{"formula": "a-InGaZnO4 cooled at a rate of 3 × 10¹² K/s", "case": "O atom (bonded to 1 In, 1 Ga and 2 Zn; 2.57 Å from the defect) at interstitial H (charge -1; as H on metal; nearest metals Zn at 1.8 Å, Zn at 2.0 Å, Ga at 2.0 Å, Ga at 2.8 Å and Zn at 3.1 Å)", "xc": "HSE06 on r²SCAN geometries", "remark": "such values missed their lab check; a learned potential made the glass; usually not the lowest form at this charge", "quadrupole coupling C_Q of ¹⁷O [MHz]": -1.87}